Calculated properties

* In₃Au₅ in Cmcm, neutral indium vacancy (9-fold site), 32-atom host supercell: r2SCAN-L density of states within about 0.4 eV of the Fermi energy 0.339 states/eV per atom
* PdSrP in P2₁3, (001) face, film thickness 9.5 Å: r2SCAN mean distance to the closest neighbouring atom 2.546 Å, geometric slab thickness excluding atomic radii 8.604 Å, min. internuclear distance 2.258 Å
* NiW₂B₂ in Immm, (010) face, film thickness 6.8 Å: HSE12s calculated band gap 0.00 eV
* Bi₂BaO₆ in P3̄1m: r2SCAN formation energy from the elements -1.50 eV/atom
* Bi₃Sb₃Se₂Te₇ in P3m1: HSE06+D3(BJ) calculated ε(lowest unoccupied) − ε(highest occupied) 0.369 eV
* MoV₂Nb₈ in C2/m, (100) face, film thickness 7.5 Å: r2SCAN+SOC density of states within about 0.2 eV of the Fermi energy 1.259 states/eV per atom
* Co₂ZrBSi in I4mm, palladium substituting for cobalt, 1 of 10 replaced: SOGGA density of states within about 0.4 eV of the Fermi energy 0.539 states/eV per atom
* Sn₂Mn₃Se₂ in R3̄m, antimony substituting for tin (12-fold site), 1 of 8 replaced: PBEsol a 5.407 Å, c-axis lattice parameter 14.03 Å, average of the 12 shortest interatomic distances from the doping site 2.986 Å, change in cell volume per atom 0.250 %